Computed values

crystal	space group	system	theory	remark	thermopower S with 1e+18 carriers/cm³ at 300 K [μV K⁻¹]	thermopower S with 1e+19 carriers/cm³ at 300 K [μV K⁻¹]	thermopower S with 1e+20 carriers/cm³ at 300 K [μV K⁻¹]	thermopower S with 1e+21 carriers/cm³ at 300 K [μV K⁻¹]
BBaBiO4	Pnma	CB electrons	r2SCAN+SOC	-	-580	-384	-204	-99
InSe3Sn	P-1	CB electrons	r2SCAN+SOC	The undoped crystal's own electrons and holes change the coefficient by 10 μV/K or more up to 10²¹ per cm³ at 300 K, up to 10²¹ at 600 K and up to 10²¹ at 900 K, and the second set's often at heavier doping and lower temperature too. Those values, of which some even have their sign reversed, hang on the overlap, and on giving electrons and holes the same relaxation time. r2SCAN can close a real gap. HSE06 gives these bands no gap	0	1	1	5
HoLiS2	R-3m	free holes	r2SCAN+SOC	-	577	378	182	54
C12H21N2NaS	P-1	free holes	HSE06+SOC	The holes are so heavy that they may hop rather than move in bands, which the calculation assumes	684	485	285	63